ferroelectric o-phase (Pca21) Hf₀.₅Zr₀.₅O₂ (001) layer between two grounded Mo (110) contacts, 8 cation planes thick, ordered alloy, bcc Mo strained to fit the film, abrupt single-domain model, polarization counted from cubic fluorite, with 1/2 O removed for each outermost cation at its top interface | r²SCAN+rVV10 (remark: not checked against measurements) | up-minus-down polarization difference in n-type SBH, averaged over both electrodes -0.19 eV | energy asymmetry between the polar states, E(P_up) − E(P_down) 0.17 J m⁻² | bias V_TE on the top electrode for degenerate ±P states (linear approximation) -0.17 V
amorphous 3:1:2 indium-gallium-zinc oxide, O atom (neighbours Ga at 1.86 Å (which has 5 O), Zn at 1.94 Å (4 O), Ga at 2.00 Å (5 O), Zn at 2.08 Å (4 O)), melt-quench model no. 2, without defects, 1 eV smearing, energy calibration from the experimental ZnO peak position | LAK with a full core hole on r²SCAN geometries (remark: not checked against measurements; a learned potential made the glass) | oxygen K-edge photoabsorption cross section at peak 1 of 3 1.21 Mb | peak absorption cross section at the oxygen K edge (2nd peak out of 3) 0.72 Mb | O K-edge absorption cross section at the 3rd of 3 peaks 0.49 Mb
gas-phase ion-pair formation e⁻ + ZrCp(NH2) → Zr(NH2)⁺ + Cp⁻ + e⁻ | ωB97M-V//ωB97X-D3(BJ) (remark: not checked against measurements) | thermochemical threshold at 0 K 8.73 eV
surface step NH₃* + F* → NH₂* + HF* on the Al/Ir-terminated (110) face of IrAl | rev-vdW-DF2 (remark: not checked against measurements) | ΔE_rxn (species adsorbed separately) 0.77 eV
amorphous InGaZnO₄ with 1.7 HCl nm⁻² adsorbed on the clean surface, reaction HCl(g) → HCl(surface, split or whole), cell area 1.16 nm² | r²SCAN+rVV10 (remark: not checked against measurements; a rebuilt layer, which a real surface needn't reach; one patch of a glass that a learned potential made) | mean differential reaction energy over the range from zero to this coverage -2.41 eV | mean energy of reaction for raising the coverage from 0.9 per nm² to this value -2.19 eV
gas-phase ion-pair formation e⁻ + GeHEt2 → GeHEt⁻ + C2H5⁺ + e⁻ | B2GP-PLYP-D3(BJ)//ωB97X-D3(BJ) (remark: not checked against measurements) | thermochemical threshold at 0 K 9.28 eV
amorphous SiO₂ with 4.1 OH/nm², band of the C-H stretch of CH2 bonded to C and N (the lower in wavenumber of 2 such; one mode per cell) at the reacting site after the step O-H* + O-Hf(NEtMe)3* → (O)2Hf(NEtMe)2* + HNEtMe (earlier: Hf(NEtMe)4 binds at O-H and loses NEtMe as HNEtMe), simulation cell of 1.5 nm² | r²SCAN+rVV10 (remark: one small patch, and a learned potential made the glass; the product may have lower forms) | mean bond distance of the stretching bonds 1.101 angstrom | k_∥ (Cartesian, interatomic, along the bond) 27.3 eV/Å²
single Ge-for-Mo substitution 4.6 Å deep in the Si-terminated (101̄1) slab of hexagonal MoSi₂ | BEEF-vdW on rescaled rev-vdW-DF2 geometries (remark: the same calculation in rev-vdW-DF2 missed its lab check on pure metals) | E_sub (Ge replacing Mo, solid Ge and Mo as references) 4.75 eV
LiAg₂Al (Fm3̄m, No. 225), r2SCAN-optimized geometry | r²SCAN + Boltzmann transport with a constant mean free path (remark: this method missed its lab check) | apparent carrier concentration from the magnitude of the mean Hall coefficient at 295 K 10.3 ×10²² cm⁻³ | μ_H(295 K) per nm of mean free path 0.691 cm²/Vs
P21/c-phase HfO₂ with an uncompensated oxygen-vacancy concentration of 3.12% of oxygen sites, relaxed lattice, Hf₃₂O₆₂ simulation cell | HSE06 (remark: not checked against measurements) | theoretical E_gap (counting any defect levels) 2.00 eV
C replacing Si at the (011) twin boundary in C54-phase TiSi₂, Γ = 1/1.13 atoms/nm², orthorhombic axes labelled so that a < b < c | PBEsol (remark: not checked against measurements; the fracture surfaces are metastable) | Rice-Wang strengthening energy per solute atom (positive = strengthening, negative = embrittling), solute in its most stable site on either fracture surface -2.00 eV
beta-Ga2O3 (C2/m), interstitial O, charge +1, at a 3-fold site of O, C1 symmetry, local vibrational mode: the only one, mainly a stretch of O-O | PBEsol at r²SCAN's lattice (remark: its lab check passed, but had no case like this) | harmonic frequency ω 1104 1/cm
the gas-phase protolysis WOCl4 + HI → WOCl3I + HCl | CCSD(T)//ωB97X-D3(BJ) (remark: the same calculation in ωB97M-V missed its lab check on activation energies; its basis overbinds saddles with such heavy atoms, so the barrier is probably too low) | H(TS) − H(separated reactants) at 298 K on the singlet (S = 0) surface 39.9 kJ/mol
4H-SiC, H–Cl defect pair (Hᵢ–Cl_C), 4H polytype, charge -1, spin 1/2, on the hexagonal site of C, about C1 symmetry, nucleus: Si with 4 C at 1.89 to 1.91 Å and 1 Si at 2.64 Å, 2.64 Å from the atom with the most spin | DD-PBE0 on HSE06 geometries | net spin within the atom's Voronoi cell 0.060 electrons
β-Si₃N₄, C–C defect pair (CSi–CSi), charge -1, spin 1/2, about C1 symmetry, nucleus: C with 3 N at 1.29 to 1.47 Å, part of the defect, 3.67 Å from the atom with the most spin | r²SCAN on HSE06 geometries (remark: this charge is never the stable one; in a test radical the isotropic part was over 25% off the all-electron value) | ¹³C Fermi contact term a 9.54 MHz | ¹³C anisotropic hyperfine parameter b (A∥ = a + 2b) 4.42 MHz
the first intermediate in the aqueous cleavage of the Ge-Ge bond of GeH2(OH)-GeH3 (a cluster model of germanium) by F⁻, 3 further explicit waters, etchant at 1 mol/L, associative path; at this point: adduct | B3LYP-D4/C-PCM | distance between the central Ge and the leaving Ge 2.435 angstrom | new Ge–F bond length 2.134 angstrom | angle of the new bond relative to the bond to the leaving group 85 degrees
splitting of Al(CH₃)₂ClI* into Al(CH₃)ClI* and CH₃* on the Al₃Ta(110) surface with aluminum as the outermost layer | harmonic transition-state theory on RPBE//rev-vdW-DF2 (remark: the barrier may be too low, as DFT didn't follow the whole path) | decadic logarithm of the forward rate coefficient in s⁻¹ at 200 °C -0.4 | decadic logarithm of the forward rate coefficient in s⁻¹ at 300 °C 1.7 | decadic logarithm of the forward rate coefficient in s⁻¹ at 400 °C 3.2 | log10 k_b (s⁻¹ per site, unit coverages) at 300 °C -0.8
the reaction PtCl2(CO)2* + Si* → PtCl(CO)2* + SiCl* on Si-terminated PtSi(011) (axes b < a < c) | harmonic transition-state theory on optB88-vdW//rev-vdW-DF2 (remark: the same calculation in rev-vdW-DF2 missed its lab check on barriers; a pose with a barely broken bond is lower; the saddle has no imaginary mode on a rigid slab) | log10 k_fwd (s⁻¹ per site, unit coverages) at 200 °C 10.7 | log10 k_fwd (s⁻¹ per site, unit coverages) at 300 °C 10.7 | log10 k_fwd (s⁻¹ per site, unit coverages) at 400 °C 10.7
clean copper (110) surface, reaction HfCl4 → HfCl3* + Cl*, supercell area of 1.08 nm² | r²SCAN+rVV10 (remark: the saddle may be that of another motion) | Bader charge of the reacting Hf atom at the transition state 2.07 e | Bader charge of the reacting Cl atom at the transition state -0.57 e
a-InGaO (In:Ga = 1:1), In atom (neighbours O at 2.13, 2.14, 2.14, 2.15, 2.21 and 2.42 Å; nearest metal Ga at 2.93 Å; 4.98 Å from the defect) at an O vacancy (charge +1; the missing O was bonded to 1 In and 2 Ga; nearest metals Ga at 1.7 Å, In at 1.9 Å, Ga at 2.5 Å, Ga at 3.3 Å and In at 3.4 Å) | LAK on r²SCAN geometries (remark: not checked against measurements; a learned potential made the glass; the isotropic part lacks core polarization; this form is never the stable one in HSE06) | a_iso(¹¹⁵In) 48.0 MHz | smallest-magnitude eigenvalue of the In-115 hyperfine matrix 45.9 MHz | ¹¹⁵In A-tensor principal value (middle by absolute value) 46.2 MHz | largest-magnitude eigenvalue of the In-115 hyperfine matrix 52.0 MHz
a-InGaO (In:Ga = 1:5), O atom (bonded to 3 Ga; 3.46 Å from the defect) at an O vacancy (charge +2; the missing O was bonded to 3 Ga; nearest metals Ga at 2.0 Å, Ga at 2.2 Å, Ga at 2.3 Å, Ga at 3.2 Å and Ga at 3.9 Å) | r2SCAN (remark: not checked against measurements; a learned potential made the glass; without the cell's charged background, about 0.2 eV higher per unit of positive charge; with the core hole its sign may differ) | O 1s BE shift (initial state only) vs. mean O BE of the defect-free film -0.26 eV | change in the atom's initial-state O 1s binding energy on introducing the defect 0.10 eV
Pt₃Ga (I4/mcm, No. 140), r2SCAN-optimized geometry | LAK (remark: the lattice has imaginary phonons at 295 K in one or more functionals) | ρλ along the a axis at constant λ 12.1 ×10⁻¹⁶ Ω m² | resistivity–mean free path product for transport along c, constant-λ approximation 15.3 ×10⁻¹⁶ Ω m² | product of bulk resistivity and electron mean free path ρ_0λ (constant λ, conductivity averaged over directions) 13.0 ×10⁻¹⁶ Ω m²
O_i point defect near the interface of a-HfO₂ on a-In₃GaZn₂O₈, 1.8 Å into the amorphous In3GaZn2O8 from interface 1, bonded to 1 Hf + 1 In + 1 O at charge +2, bonded to 2 Hf + 1 Zn at charge -2 | HISS (remark: one site in one model; a metastable level in HSE06; the glass itself may hold the carrier; its depth differs with its charge; the same calculation in HSE06 missed its lab check) | (0/-1) charge transition level above the VBM of amorphous In₃GaZn₂O₈ 2.56 eV
the gas-phase reaction SeCl(OH) → SeCl + OH | a collision-limit estimate on ωB97M-V//PBE0-D3(BJ) (remark: not checked against measurements) | maximum possible log10 k∞ at 200 °C, k∞ in s⁻¹ -12.7 | maximum possible log10 k∞ at 300 °C, k∞ in s⁻¹ -7.6 | maximum possible log10 k∞ at 400 °C, k∞ in s⁻¹ -4.0
gas-phase dissociative electron attachment e⁻ + InMe(OEt) → In(OEt) + CH3⁻ | PBE0-D3(BJ)//ωB97X-D3(BJ) (remark: not checked against measurements) | thermochemical threshold at 0 K 0.75 eV
gas-phase dissociation WCp(CO)2(NO) → WCp(CO)(NO) + CO | B2GP-PLYP-D3(BJ)//ωB97X-D3(BJ) (remark: not checked against measurements; a ground state's spin is unsure) | dissociation energy at 0 K 2.76 eV
the gas-phase reaction GaH2(iBu) → GaH + isobutane | transition-state theory on CCSD(T)//PBE0-D3(BJ) (remark: not checked against measurements) | log10(k∞/s⁻¹) at 200 °C -14.8 | log10(k∞/s⁻¹) at 300 °C -9.8 | log10(k∞/s⁻¹) at 400 °C -6.4
fragmentation of gaseous Mo(CF₃)F₅ into MoF₅ and CF₃⁻ upon electron capture | r²SCAN-D4//ωB97X-D3(BJ) (remark: not checked against measurements) | thermochemical threshold at 0 K -0.33 eV
amorphous Al₂O₃ with 7.2 OH groups/nm², C atom (bonded to H, 2 C and Ru; one of 5 alike) of intact adsorbed RuCpEt(CO)2, coverage = 0.90/nm2 | PBEsol ΔSCF on r²SCAN+rVV10 geometries (remark: not checked against measurements; one small patch, and a learned potential made the glass; the surface is metastable, as it has a lower form) | core-level C 1s binding-energy shift (relative to C bonded to H, 2 C and Ru in gaseous RuCpEt(CO)2) -0.55 eV
interstitial H in amorphous Ga-Zn-O with an Ga/Zn atomic ratio of 2/1, sample #3 (168 atoms), Fermi level at the CBM, relative to ½H₂ | DD-PBE0 (remark: a learned potential made the glass; not checked against measurements; includes a lasting rearrangement of the glass) | formation energy of a hydroxyl with two nearby trapped electrons at the most stable site in charge state -1 -0.62 eV
isolated neutral Cl–Te atom pair, lowest-lying state found, measured from the free-atom dissociation limit | scalar-relativistic Hartree-Fock (remark: not checked against measurements) | two-body interaction energy at 1.2 Å separation 74.53 eV | two-body interaction energy at 1.3 Å separation 50.03 eV | two-body interaction energy at 1.4 Å separation 32.77 eV | two-body interaction energy at 1.5 Å separation 20.84 eV | two-body interaction energy at 1.6 Å separation 12.75 eV | two-body interaction energy at 1.8 Å separation 3.791 eV
a-GaZnO (Ga:Zn = 1:5), Zn atom (bonded to 4 O; 2.58 Å from the defect) at interstitial H (charge +1; as a hydroxyl; nearest metals Zn at 2.4 Å, Zn at 2.6 Å, Zn at 2.6 Å, Zn at 2.6 Å and Zn at 2.7 Å) | r2SCAN (remark: such values missed their lab check; a learned potential made the glass) | C_Q (e²qQ/h) of ⁶⁷Zn 19.5 MHz | asymmetry η_Q of the quadrupole coupling tensor 0.41